First-principles data

Br-exchanged Si(110):H (one H per top Si atom) with 4.8 H per nm² converted to Br, removal of one surface atom as SiBr(g), 1.25 nm² cell by HSE06//r²SCAN+rVV10 (remark: not checked against measurements; an upper bound) => lowest removal energy found among the sites, with any ligands supplied by the surface 5.14 eV